| Crystal | Symmetry | System | Theory | Cell length a [angstrom] | Cell parameter along the c axis [angstrom] | ρ [g/cm^3] | Average nearest-neighbor distance ⟨d_NN⟩ [angstrom] | Shortest B–neighbor distance in the first coordination shell [angstrom] | Distance from boron to the furthest atom in its first coordination sphere [angstrom] | measured |
|---|---|---|---|---|---|---|---|---|---|---|
| BN (boron nitride) | P6̄m2 | (0001) plane strained biaxially by -3% | rev-vdW-DF2 | 2.436 | 6.483 | 2.473 | 1.407 | 1.407 | 1.407 | unstrained BN (cubic, F-43m): density = 3.48 g/cm³ (theoretical full density); unstrained BN (α, hexagonal, P-6m2): a = 2.504, c = 6.661 Å |